Calculated properties

crystal  symmetry  functional  imaginary dielectric function ε_2 (interband only) at 3 eV  imaginary dielectric function ε_2 (interband only) at 5 eV
Co-Rh-Ir compound Co6RhIr  P-6m2, no. 187  DFT-r2SCAN  17  6.1